Al<sub>2</sub>Rh (P4/mmm, #123), neutral Rh monovacancy (VRh), 24-atom supercell, Al-rich conditions by MACE-MPA-0 (machine-learned potential) → E<sub>form</sub> 0.67 eV